When Cd1 Cu2 Se3 Sn1 Te1 (space group Cm, No. 8) is calculated with r2SCAN+rVV10, the modulus of elasticity in shear is 20.9 GPa, the modulus of elasticity in tension is 56.2 GPa, the Poisson ratio (ν) is 0.34, the density is 5.88 g/cm^3, the bulk modulus (K) is 60.0 GPa and the universal anisotropic index is 0.96. When B1 O5 Si1 Y1 (space group P3121, No. 152) is calculated with r2SCAN, the modulus of elasticity in shear is 54.0 GPa, the modulus of elasticity in tension is 145 GPa, the Poisson ratio (ν) is 0.35, the density is 4.13 g/cm^3, the bulk modulus (K) is 159 GPa and the universal anisotropic index is 1.7. We ran r2SCAN on Ba3 Bi1 Na1 O6 (space group R-3c, No. 167) and found that its modulus of elasticity in shear is 40.2 GPa, its modulus of elasticity in tension is 104 GPa, its Poisson ratio (ν) is 0.29, its density is 6.45 g/cm^3, its bulk modulus (K) is 82.1 GPa and its universal anisotropic index is 0.10. We ran r2SCAN on Sc4NiCu2Ga (space group R-3m) and found that its modulus of elasticity in shear is 44.0 GPa, its modulus of elasticity in tension is 115 GPa, its Poisson ratio (ν) is 0.30, its density is 5.30 g/cm^3, its bulk modulus (K) is 97.9 GPa and its universal anisotropic index is 0.52. When TaPd2Au6 (space group C2/m) is calculated with r2SCAN, the modulus of elasticity in shear is 36.2 GPa, the modulus of elasticity in tension is 101 GPa, the Poisson ratio (ν) is 0.40, the density is 17.2 g/cm^3, the bulk modulus (K) is 166 GPa and the universal anisotropic index is 0.93. When SrRuIrO6 (space group P312) is calculated with r2SCAN, the modulus of elasticity in shear is 40.4 GPa, the modulus of elasticity in tension is 107 GPa, the Poisson ratio (ν) is 0.33, the density is 6.35 g/cm^3, the bulk modulus (K) is 86.8 GPa and the universal anisotropic index is 1.2. We ran r2SCAN on La4NiIn12 (space group Im-3m) and found that its modulus of elasticity in shear is 38.8 GPa, its modulus of elasticity in tension is 96.0 GPa, its Poisson ratio (ν) is 0.24, its density is 7.59 g/cm^3, its bulk modulus (K) is 61.1 GPa and its universal anisotropic index is 0.02. We ran r2SCAN+rVV10 on Ni1 Te3 Y4 (space group Cmmm, No. 65) and found that its modulus of elasticity in shear is 35.6 GPa, its modulus of elasticity in tension is 89.9 GPa, its Poisson ratio (ν) is 0.26, its density is 5.98 g/cm^3, its bulk modulus (K) is 63.1 GPa and its universal anisotropic index is 0.85. When LaI2 (lanthanum diiodide) (space group I4/mmm, No. 139) is calculated with r2SCAN+rVV10, the modulus of elasticity in shear is 17.7 GPa, the modulus of elasticity in tension is 43.3 GPa, the Poisson ratio (ν) is 0.22, the density is 6.01 g/cm^3, the bulk modulus (K) is 21.6 GPa and the universal anisotropic index is 2.1. We ran r2SCAN on La1 Mg2 Ni9 (space group R-3m, No. 166) and found that its modulus of elasticity in shear is 64.9 GPa, its modulus of elasticity in tension is 169 GPa, its Poisson ratio (ν) is 0.30, its density is 7.39 g/cm^3, its bulk modulus (K) is 140 GPa and its universal anisotropic index is 0.21. When La1 Mg2 Ni9 (R-3m) is measured, the density is 7.11 g/cm³. We ran r2SCAN on As3 Si1 Zr2 (space group P-4m2, No. 115) and found that its modulus of elasticity in shear is 57.9 GPa, its modulus of elasticity in tension is 150 GPa, its Poisson ratio (ν) is 0.29, its density is 6.49 g/cm^3, its bulk modulus (K) is 120 GPa and its universal anisotropic index is 1.6. We ran r2SCAN on Mg2Zn11 (space group Pm-3) and found that its modulus of elasticity in shear is 46.4 GPa, its modulus of elasticity in tension is 117 GPa, its Poisson ratio (ν) is 0.27, its density is 6.46 g/cm^3, its bulk modulus (K) is 83.3 GPa and its universal anisotropic index is 0.03. We ran r2SCAN on Cu1 Ga3 La2 Pt4 (space group P-4m2, No. 115) and found that its modulus of elasticity in shear is 29.5 GPa, its modulus of elasticity in tension is 82.3 GPa, its Poisson ratio (ν) is 0.39, its density is 11.6 g/cm^3, its bulk modulus (K) is 130 GPa and its universal anisotropic index is 0.83. When Ga3 Sr1 Zn1 (space group I-4m2, No. 119) is calculated with r2SCAN, the modulus of elasticity in shear is 39.6 GPa, the modulus of elasticity in tension is 97.2 GPa, the Poisson ratio (ν) is 0.23, the density is 5.90 g/cm^3, the bulk modulus (K) is 59.2 GPa and the universal anisotropic index is 0.06. When Ga3 Ta1 Zr4 (space group I4/mcm, No. 140) is calculated with r2SCAN, the modulus of elasticity in shear is 61.3 GPa, the modulus of elasticity in tension is 158 GPa, the Poisson ratio (ν) is 0.29, the density is 8.12 g/cm^3, the bulk modulus (K) is 126 GPa and the universal anisotropic index is 0.48. When Gd2Ge2O7 (gadolinium digermanate) (space group P1, No. 1) is calculated with r2SCAN, the modulus of elasticity in shear is 47.6 GPa, the modulus of elasticity in tension is 126 GPa, the Poisson ratio (ν) is 0.33, the density is 6.63 g/cm^3, the bulk modulus (K) is 119 GPa and the universal anisotropic index is 0.85. Experiment gives Gd2Ge2O7 (phase not stated) a density of 6.7 g/cm³.